crystal & space group & case & functional & remark & highest spin moment of any atom [μ_B] \\
\hline
NaCrF6 & Fm-3m, no. 225 & (001) face, 12.2-Å-thick slab & HSE06 hybrid DFT & - & 0.908 \\
K4IrO4 & C2/m & - & DFT (PBEsol) & - & 1.279 \\
Cs2RuCl5Br & I4mm & - & HSE06 hybrid DFT & - & 1.650 \\
Y2Sc5InN8 & C2/m, no. 12 & neutral scandium vacancy defect (Vac_{Sc}) (site 3 of 3), 32 atoms per supercell & DFT (PBEsol) & - & 0.352 \\
Ba6Mn6Zn6Se17S & Cm, no. 8 & - & r²SCAN+rVV10 & not the ground state & 4.611 \\
Tl2MnCl2Br4 & I4/mmm & (101) surface, 5.7 Å film & r²SCAN+rVV10 & - & 3.106 \\
Ba2RuInO6 & Fm-3m, no. 225 & - & DFT (PBEsol) & not the ground state & 1.616 \\
PrZnSbO & P4/nmm, no. 129 & - & mTASK & - & 1.884 \\
RbC2N2I3 & Pmmn, no. 59 & neutral nitrogen vacancy defect (Vac_{N}), 32 atoms per supercell & PBEsol+SOC & doubtful: differences from other cells or methods may come from unequal k-meshes, smearings or other settings & 0.401 \\
SrCu2B2O6 & I4/mcm, no. 140 & - & DFT (PBEsol) & not the ground state & 0.607 \\
RbErO2 & R-3m & - & HISS & - & 2.968 \\
MnAl3 & P42/mnm, no. 136 & - & r2SCAN meta-GGA & - & 1.175 \\